compound & case & method & remark & thermodynamic energy threshold E$_{thr}$ at 0 K [eV] \\
\hline
electron attachment to an isolated Pt(PF$_3$)$_3$ molecule with dissociation into neutral Pt(PF$_3$)$_2$ and the PF$_3$⁻ anion & - & r²SCAN-D4//ωB97X-D3(BJ) & not checked against measurements & 1.66 \\
the gas-phase dissociative electron attachment e⁻ + HfCpBr2 → HfBr2⁻ + Cp & - & ωB97M-V//ωB97X-D3(BJ) & not checked against measurements & 3.25 \\
the gas-phase dissociative electron attachment e⁻ + Nb(SH)3 → Nb(SH)2 + SH⁻ & - & B2GP-PLYP-D3(BJ)//ωB97X-D3(BJ) & not checked against measurements; the neutral has a lower form & 1.43 \\
gas-phase ion-pair formation e⁻ + Rh(Me-amd)(C2H4) → Rh(C2H4)⁺ + Me-amd⁻ + e⁻ & Me-amd: N,N'-dimethylacetamidinato & B2GP-PLYP-D3(BJ)//ωB97X-D3(BJ) & not checked against measurements & 8.78 \\
the gas-phase dissociative electron attachment e⁻ + PbOF → PbO⁻ + F & - & ωB97M-V//ωB97X-D3(BJ) & not checked against measurements & 2.15 \\
the gas-phase dissociative electron attachment e⁻ + AsH2(SH) → AsH(SH) + H⁻ & - & B2GP-PLYP-D3(BJ)//ωB97X-D3(BJ) & not checked against measurements & 2.28 \\
the gas-phase dissociative electron attachment e⁻ + SeMe(vinyl) → SeMe + C2H3⁻ & - & CCSD(T)//ωB97X-D3(BJ) & not checked against measurements & 2.45 \\
the gas-phase dissociative ionization e⁻ + SiCl2(CO) → SiCl(CO) + Cl⁺ + 2 e⁻ & - & r²SCAN-D4//ωB97X-D3(BJ) & not checked against measurements & 16.47 \\